Calculated properties

HSE06 hybrid DFT gives SrCaCd2F8 (I-4m2) a computed direct band gap of 6.50 eV and a computed band gap including spin-orbit coupling of 6.47 eV.
r2SCAN meta-GGA predicts that Ba2Pd4AlSn (P-3m1) has an Al NQCC (absolute value) of 12.3 MHz, a frequency of the uppermost Al NQR line of 3.68 MHz, a Vzz(Sn) of 15.5 ×10²¹ V/m² and an asymmetry parameter η of the Sn EFG tensor of 0.00.
r2SCAN meta-GGA predicts that MgZnGa (Amm2) has an absorption cross section per unit volume of a small sphere in water from 400 to 700 nm of 8.9 μm²/μm³ and an absorption cross section per unit volume of a small sphere in water from 700 to 1350 nm of 3.2 μm²/μm³.
r2SCAN meta-GGA predicts that La2Rh4ZnSn3 (P-4m2) has an ε′(633 nm) of -0.36 and an absorptive part ε2 of the complex permittivity for 633 nm light of 18.